First-principles data

We ran ωB97M-V/SMD//B3LYP-D4 on TS2 for Si–N bond cleavage in SiF3–NHSiH3 (silicon nitride cluster model) by HF2⁻ in water (1 further explicit water, etchant at 1 mol/L, associative path; at this point: Si-O forms and 2 H transfers) and found that its Wiberg bond order between the central Si and the leaving N is 0.55, its intrinsic atomic orbital partial charge on the central silicon atom is 2.04 e and its q_IAO(leaving N) is -1.01 e. We ran r²SCAN ΔSCF on r²SCAN+rVV10 geometries on a surface Si atom (bonded to 3 C, and to O of the adsorbate; level with the adsorbate-free surface's top heavy atom) beside intact adsorbed acetic acid on bare 4H-SiC(11-20) (coverage 0.93 per nm²) (remark: at best metastable, as a reacted form is lower) and found that its Si 2p3/2 binding energy (referenced to the vacuum level of the adsorbate-free surface, calibrated to one measured line) is 105.54 eV, its Si 2p3/2 core-level shift with respect to the substrate line is 0.00 eV, its initial-state term of ΔEB(Si 2p3/2) relative to the substrate line is -0.32 eV and its ΔBE_final(Si 2p3/2) vs. substrate peak is 0.32 eV. When SiH3SiH2 on F-precovered Ir(211) (12.8 F/nm²) (1.09 nm² cell) is calculated with RPBE//rev-vdW-DF2 (remark: the same calculation in rev-vdW-DF2 missed its lab check on clean surfaces; the layer rearranges into a higher form than its reference, and a lower one may exist; an adsorbate has partly split; an adsorbed state may be short-lived), the formation energy with SiH4(g) and H2(g) as reference states is 0.27 eV. When the reaction O-H* + GeF4 → O-GeF3* + HF (first ligand exchange) on hydroxylated m-HfO2(-111) surface with 2.3 nm⁻² terminal and 2.3 nm⁻² bridging OH (1.31 nm² cell) is calculated with r²SCAN+rVV10, the computed HOMO–LUMO gap of the thin slab before reaction (including surface states) is 4.84 eV, the computed band gap of the thin slab at the transition state (surface states included) is 4.75 eV and the computed HOMO–LUMO gap of the thin slab after reaction (including surface states, any gaseous by-product removed) is 4.81 eV. We ran DFT (LDA) on rock salt AlN with Mg on 37.5% of the cation sites and Mo on 12.5% of the cation sites (stress-free, one quasi-random Al24Mg18Mo6N48 cell) (remark: not checked against measurements) and found that its a lattice parameter is 4.160 Å. When an O atom (bonded to 1 In, 2 Ga and 1 Zn; 2.99 Å from the defect) at an O vacancy holding one H (charge -1; as H on metal; the missing O was bonded to 1 In, 1 Ga and 1 Zn; nearest metals Ga at 1.7 Å, Zn at 1.7 Å, In at 2.4 Å, Ga at 2.6 Å and In at 2.9 Å) in non-crystalline InGaZnO4 is calculated with HSE06 on r²SCAN geometries (remark: such values missed their lab check; a learned potential made the glass; it may ionize in a larger cell; metals trap two of the electrons, and in HSE06 such forms are almost never as stable as charge +1), the ¹⁷O quadrupole coupling constant (C_Q) is 2.60 MHz. We ran HSE06 on r²SCAN geometries on a Ga atom (bonded to 4 O; 3.82 Å from the defect) at an O vacancy (charge +2; the missing O was bonded to 2 Ga and 1 Zn; nearest metals Ga at 2.0 Å, Ga at 2.1 Å, Zn at 2.5 Å, Ga at 3.6 Å and Zn at 3.7 Å) in amorphous GaZnO_x (Ga/Zn = 5/1) (remark: such values missed their lab check; a learned potential made the glass) and found that its ⁷¹Ga quadrupole coupling constant (C_Q) is -29.7 MHz. We ran DFT-r2SCAN on a S atom occupying a Ta lattice site (STa) in rock-salt CTa (remark: not checked against measurements) and found that its relaxation volume is 0.4 Å^3, its slope of the defect formation energy versus biaxial strain in the (001) plane (tensile positive) is -14 meV/% and its dE_f/dε (uniaxial stress ∥ [100], tensile ε > 0) is -6 meV/%. We ran harmonic transition-state theory on rev-vdW-DF2 on Al(C2H5)(a) → Al(a) + C2H5(a) on the (110) face of RuAl exposing both Al and Ru (remark: this method missed its lab check on barriers) and found that its log10 of the forward rate coefficient in s⁻¹ at 200 °C is 3.6, its log10 of the forward rate coefficient in s⁻¹ at 300 °C is 5.1, its log10 of the forward rate coefficient in s⁻¹ at 400 °C is 6.1 and its log10 of the reverse rate constant in s⁻¹ at 300 °C, per site at unit coverages is 7.1. We ran HSE06 ΔSCF on r²SCAN+rVV10 geometries on a surface Zr atom (bonded to 6 O, and to Cl of the adsorbate; 1.1 Å below the adsorbate-free surface's top heavy atom) beside the adsorbed product of the step O-H* + AlCl3 → O-AlCl2* + HCl on hydroxylated m-ZrO2(001) slab with 7.5 bridge-bonded OH per nm² of surface (coverage 0.93 per nm²) (remark: its lab check passed, but had no case like this; the product may have lower forms; less sure for a transition metal in a compound) and found that its Zr 3d5/2 core-level shift with respect to the substrate line is -0.01 eV. When a Co atom occupying an Al lattice site (CoAl) in AlN (net spin 3 μB at charge -1 and 2 μB at charge -2) is calculated with DD-r²SCAN (remark: such values missed their lab check), the full width at half maximum of the emission band at 0 K for hole capture at charge -2 is 0.57 eV. When the reaction HCl(g) → HCl(surface, split or whole) on initially bare GaAs(110), after adsorbing 8.9 HCl per nm² (1.35 nm² cell) is calculated with HSE06//r²SCAN+rVV10 (remark: r2SCAN+rVV10 missed its lab check on metals; a rebuilt layer, which a real surface needn't reach), the coverage-averaged reaction energy, 0 → this coverage is -0.71 eV and the mean differential reaction energy over the coverage step from 6.7 per nm² to this coverage is -0.32 eV. We ran ωB97M-V//ωB97X-D3(BJ) on the ligand-exchange pathway from WH3Cl3 + BH3 to WH4Cl2 + BH2Cl in the gas phase (remark: not checked against measurements) and found that its ΔH of reaction at 298 K is 4.3 kJ mol⁻¹, its reaction Gibbs energy ΔrG at 100 °C and 1 bar is -5.4 kJ mol⁻¹, its reaction Gibbs energy ΔrG at 200 °C and 1 bar is -8.1 kJ mol⁻¹, its reaction Gibbs energy ΔrG at 300 °C and 1 bar is -10.7 kJ mol⁻¹ and its reaction Gibbs energy ΔrG at 400 °C and 1 bar is -13.4 kJ mol⁻¹. When O on N's site with added H near the interface of Si3N4 on the polar faces of GaN (1.4 Å into the GaN from interface 1, the Ga face, (0001), of GaN against Si3N4) is calculated with DFT-r2SCAN (remark: one site in one model; its depth differs with its charge; not checked against measurements), the H binding energy Eb (free-atom reference, EF at the GaN VBM, positive = bound) is 3.90 eV and the H binding energy relative to the gas-phase atom (positive when bound, EF midway between the VBM and CBM of GaN) is 2.72 eV. When an O atom (bonded to 1 In and 2 Ga; 3.76 Å from the defect) at an O vacancy (charge 0; the missing O was bonded to 1 In and 2 Ga; nearest metals Ga at 1.7 Å, In at 1.8 Å, Ga at 2.4 Å, Ga at 3.4 Å and Ga at 3.4 Å) in amorphous InGaO_x (In/Ga = 1/2) is calculated with HSE06 on r²SCAN geometries (remark: such values missed their lab check; a learned potential made the glass; it may ionize in a larger cell), the ¹⁷O quadrupole coupling constant (C_Q) is 5.52 MHz. We ran B2GP-PLYP-D3(BJ)//ωB97X-D3(BJ) on gaseous SbCl3(NHMe2) (name: trichloro(dimethylamine)antimony) (remark: not checked against measurements) and found that its vertical ionization potential is 9.23 eV, its AIE (cation is a loosely bound fragment complex) is 8.15 eV, its vertical electron affinity EA_v is 0.03 eV, its adiabatic electron affinity (EA_a) is 1.56 eV and its vertical photodetachment energy of the anion is 3.33 eV.